Compound & Symmetry & Method & Bulk modulus [GPa] \\
\hline
MoIr7 & Fm-3m & PBEsol & 378 \\
Ca5Mg3Si4 & P-43m & PBEsol & 43 \\
Ca10MgCd & I4/mmm & PBEsol & 21 \\
Cu$_2$ZnGeTeSe$_3$ & Cm, no. 8 & PBEsol & 65 \\
ordered Mg$_{1.5}$Zn$_{0.5}$GeO$_4$ & P$\bar{3}$m1, no. 164 & rigid-ion Morse (force field) & 107 \\
ScSb$_3$SeTe$_5$ & Pm, no. 6 & PET-OMat-S+D3(BJ) (machine-learned potential) & 34 \\
AgCaGe & P6$_3$/mmc, no. 194 & MACE-MPA-0 (machine-learned potential) & 49 \\
Al$_2$ZnSe$_3$S & Cm, no. 8 & PBEsol & 50 \\
Ta4MoW5 & P4/mmm & PET-OMAD-S (machine-learned potential) & 242 \\
Cu$_2$InNi & I$\bar{4}$m2, no. 119 & MACE-MPA-0 (machine-learned potential) & 124 \\
CrNb$_4$ & R$\bar{3}$m, no. 166 & MACE-MPA-0 (machine-learned potential) & 204 \\
SrH$_4$O$_2$BrCl & Cm, no. 8 & HSEsol & 10 \\